Computed values

Task: estimate the HISS result for the (101) surface of Y5CuGa4 in P4/mmm (6.8 Å film).
Answer: electronic DOS in a window of about ±0.2 eV centered on the Fermi energy 0.485 states/eV per atom

Task: estimate the GGA-PBEsol result for Al<sub>2</sub>AgLiSe<sub>4</sub> in I-4.
Answer: bulk modulus K 49 GPa